Simulation summary

1. Sr2InSn (space group P21/m), Hf substituting for Sr (next to 4 In and 3 Sn), 1 in 16: HSE06 substitution energy 1.95 eV
2. Bi5S3SbTe6 (space group Cm), sheet, 2 layers: LDA (remark: doubtful: the gap is so narrow that the bands may be inverted) mean electron mass 0.12 m_e
3. WSTe (space group R3m), sheet, 4 layers: r2SCAN+rVV10+SOC (remark: doubtful) ionization energy 3.57 eV
4. Al2PtSr (space group R-3m), (10-10) facet, 9.9 Å film: HSE06 calculated band gap 0.00 eV
5. Ni3Rh (space group Pm-3m), (111) facet, 8.2 Å film: vdW-DF-cx (remark: doubtful: it includes the strain energy of another functional's geometry) surface energy 2.60 J/m2
6. CSi (space group P3m1), W(Si) (site 1 of 5), 1 in 20: r2SCAN net spin moment of the cell 1.938 μB, largest spin moment on one atom 1.302 μB
7. KO2Sc (space group P63/mmc): HSE06 lattice constant a 3.212 Å, lattice constant c 12.22 Å, density 3.529 g/cm³, mean distance to the nearest neighbour 2.287 Å, shortest distance between two atoms 2.147 Å; vs experiment: KO2Sc (α-NaFeO2 type, R-3m): density = 3.46 g/cm³ (powder)
8. La3ZnIn2 (space group P4/mmm): PBEsol density of states within about 0.2 eV of the Fermi level 0.869 states/eV per atom, shear modulus (Hill average) 23.14 GPa, Young's modulus (Hill average) 60.46 GPa, elastic constant C11 67.08 GPa, elastic constant C12 40.28 GPa, elastic constant C13 47.09 GPa
9. Si6VW2 (space group C222): HSE06 (remark: doubtful: it includes the strain energy of another functional's geometry) energy of formation -0.39 eV/atom
10. CaClO (space group C2/m), sheet, 3 layers: r2SCAN+D3(BJ)-ATM cleavage energy 0.19 J/m2
11. IrLa3Pd2Sn3 (space group P-62m), (10-10) facet, 6.5 Å film: HSE06 density of states within about 0.2 eV of the Fermi level 0.358 states/eV per atom
12. CoInRhSc (space group F-43m): r2SCAN volume 15.5 Å³/atom